crystal & space group & method & formation energy per atom [eV atom⁻¹] \\
\hline
copper zinc silicon selenide (Cu2ZnSiSe4) & I-42m & DFT (PBEsol) & -0.38 \\
ordered MoAs0.5P0.5 & Pmc21 & AM05 & -0.46 \\